Q: What does SCAN+rVV10 give for a Pb dopant on an In site in AgInPtO4 (space group Imma, #74) (1 of 4 replaced) (remark: doubtful: the moment doesn't fit the electron count, so bands are partly filled on this k-mesh)?
A: The calculated gap between filled and empty levels is 0.000 eV.

Q: What does r2SCAN-L give for Ru2Co3Cu5 (space group P-6m2, #187)?
A: The density of states within about 0.4 eV of the Fermi level is 0.770 states/eV per atom, the spin polarisation near the Fermi level is -10.64 % and the largest spin moment on one atom is 1.558 μB.

Task: estimate the PBEsol result for the (010) surface plane of MnSbS2Cl (space group Pnma, #62) (thickness t = 7.5 Å) (remark: not the ground state).
Answer: largest spin moment on one atom 4.237 μB

Task: estimate the HSE06 result for a Lu dopant on a Nb site (7-fold site) in Nb5Te4 (space group I4/m, #87) (1 of 15 replaced) (remark: doubtful: the cells may differ in a second way, such as a distortion that only some of them made, so their differences needn't come from the stated change).
Answer: density of states within about 0.4 eV of the Fermi level 0.273 states/eV per atom

Q: What does r2SCAN give for a Ni dopant on a Si site (5-fold site) in GdCoSi3 (space group I4mm, #107) (1 of 15 replaced)?
A: The density of states within about 0.4 eV of the Fermi level is 0.328 states/eV per atom, the spin polarisation near the Fermi level is -1.59 %, the net spin moment of the cell is 34.91 μB and the largest spin moment on one atom is 7.060 μB.

Q: What does r2SCAN give for neutral interstitial S in KVS2O8 (space group R-3, #148) (cell size N_atoms = 36)?
A: The net spin moment of the cell is 6 μB and the largest spin moment on one atom is 1.664 μB.

Task: estimate the sX-LDA result for the (10-10) surface plane of ScGaN2 (space group R-3m, #166) (thickness t = 4.5 Å).
Answer: ionization potential 3.44 eV

Q: What does PET-MAD-S 1.6 (machine-learned potential) give for SrCaGa2 (space group Amm2, #38) (remark: doubtful: it relaxed to a cell whose proportions differ from the given one's by over 8%)?
A: The energy of formation is -0.52 eV per atom.

Task: estimate the r2SCAN result for Ge substituting for Si (site 3 of 3) in Ca2RhPt3Si4 (space group C222) (1 in 12).
Answer: substitution energy 0.44 eV

Task: estimate the PBEsol result for Ca3Ga4Al2 (space group C2/m, #12) (remark: without LO-TO splitting).
Answer: top optical phonon 313 cm⁻¹

Task: estimate the r2SCAN+rVV10 result for the (100) surface plane of Ti4Mo (space group I4/m, #87) (thickness t = 7.2 Å).
Answer: surface energy 2.62 J/m²

Task: estimate the HSE06 result for Ba2Mg2Ga (space group P-1, #2).
Answer: density of states within about 0.4 eV of the Fermi level 0.545 states/eV per atom

Task: estimate the HSE06 result for RuRh4 (space group I4/m) (remark: doubtful: it includes the strain energy of another functional's geometry).
Answer: energy of formation 0.03 eV per atom

Task: estimate the HSE06 result for a neutral Ti vacancy (site 2 of 3) in Ti5TaC5 (space group P-1) (33-atom cell) (remark: doubtful: the average over energy may be far from the value at the Fermi level itself, and can even change the other way).
Answer: density of states within about 0.4 eV of the Fermi level 0.262 states/eV per atom

Q: What does HSE06 give for Bi substituting for Ru in RuB (space group P-6m2) (1 in 18)?
A: The density of states within about 0.4 eV of the Fermi level is 0.212 states/eV per atom.

Q: What does HSE06 give for a neutral Ca-on-La antisite in CaLa4Se5 (space group I4/m, #87) (cell size N_atoms = 30)?
A: The density of states within about 0.4 eV of the Fermi level is 0.368 states/eV per atom.